First-principles data

formula; symmetry; case; theory; remark; electron affinity χ [eV]
Cu2CdSiSe4; Pmn21; (010) surface, ending in 2 Se over 2 Cu, from the bulk band edges; r2SCAN; -; 4.19
CuAlTeS (1 0 1); I2_12_12_1; terminated by Te over Al, from the bulk band edges; HSE06; -; 3.79
In3SbS6 (1 0 1); P2_1/m; terminated by a half layer of Sb over 3 S, from the bulk band edges; HSE06; -; 3.79
CrO3 (1 0 0); Ama2; terminated by a half layer of CrO2 over O, from the bulk band edges; r²SCAN+rVV10; -; 6.55
Mg(NH3)(H5BN)2 (1 0 0); P2_1/c; terminated by a half layer of H over a half layer of H, N, a half layer of H and B, from the bulk band edges; HSE06; -; -0.64
pseudowollastonite-type SrGeO3 (1 1 0); -; terminated by a half layer of SrO2 over O, from the bulk band edges; HSE06; -; 1.72
FeCr2Se4; C2/m; (110) surface, ending in Se over Cr, from the bulk band edges; r2SCAN; -; 4.97
GaBr2; Pnna; (101) surface, ending in Ga over Br, from the bulk band edges; HSE06; -; 2.99
calcite-type ScBO3 (10-14); -; terminated by O over ScBO, from the bulk band edges; r2SCAN; -; 2.77
CO2 (0 0 1); P4_2/mnm; terminated by a half layer of CO2 over CO2, from the bulk band edges; HSE06; -; 1.01
tetragonal Ruddlesden-Popper Sr3Hf2O7 (1 0 1); -; terminated by a half layer of Sr over O, Sr and O, from the bulk band edges; HSE06; -; -0.28
CaFe3Ti4O12; Im-3; (211) surface, ending in O over O and Fe2Ti2O2, from the bulk band edges; r²SCAN+U; -; 3.34
MgSiAsP; Cc; (010) surface, ending in As over Mg, from the bulk band edges; r2SCAN; -; 3.89
Ag2In2TeS3 (2 0 -1); C2; terminated by Ag over S, from the bulk band edges; HSE06; -; 4.72
CsTh2(PO4)3 (2 0 -1); C2/c; terminated by O over O and O, from the bulk band edges; r2SCAN; -; 1.97
La3SbS6 (0 1 0); Cmc2_1; terminated by Sb over 2 S, S and 3 La, from the bulk band edges; HSE06; -; 3.72
CaAl12O19; P63/mmc; (10-12) surface, ending in half a plane of Al over AlO, from the bulk band edges; HSE06; -; 0.69
SmSF (0 0 1); P4/nmm; terminated by S over Sm, from the bulk band edges; r2SCAN; 4f levels left out; 5.13
FeCrO3; R-3; (0001) surface, ending in Fe over 3 O, from the bulk band edges; r²SCAN+U; -; 3.18
monoclinic Li2TiO3 (0 0 1); -; terminated by a half layer of Li over 3 O, from the bulk band edges; r2SCAN; -; 0.74
Ca2Zr7O16 (01-12); R-3; terminated by O over O and Zr, from the bulk band edges; HSE06; -; 1.46
C2H8Cl2CuN4 (1 0 0); C2/c; terminated by CuNCl over N, from the bulk band edges; HSE06; -; 4.43
huntite-type YGa3(BO3)4 (11-23); -; terminated by O (out of BO) over a half layer of B, Y, a half layer of O, O, O, a half layer of Ga, BO, 2 O, a half layer of O and Ga, from the bulk band edges; HSE06; -; 1.50
Rb4CaBr6 (10-11); R-3c; terminated by Br over 2 Rb, from the bulk band edges; r²SCAN+rVV10; -; 1.07
La15GdO24 (0 0 1); C2; terminated by La3GdO6 over LaO2, from the bulk band edges; r2SCAN; -; 0.59
CaBiO3 (0 0 1); P2_1/c; terminated by CaO over CaO, from the bulk band edges; HSE06; -; 2.92
KBiP2S7 (0 1 0); P2_1/c; terminated by S over KS, from the bulk band edges; HSE06; -; 3.01
RbZn2(HPO4)(PO4); P-1; (0 1 0)-oriented surface, terminated by O over ZnO, from the bulk band edges; HSE06; -; 1.78
Rb2BiMoO4(PO4); Ibca; (0 0 1)-oriented surface, terminated by 2 O over Mo, from the bulk band edges; r2SCAN; -; 2.50
Sr2Co(PO4)2 (0 1 0); P2_1/c; terminated by Sr over O, from the bulk band edges; HSE06; -; 0.99
AgMgInSe3 (0 1 0); Cm; terminated by AgMgInSe3 over AgMgInSe3, from the bulk band edges; r²SCAN+rVV10; -; 4.81
CaMoO4 (1 1 0); I4_1/amd; terminated by 2 O over CaMo, from the bulk band edges; r2SCAN; -; 4.04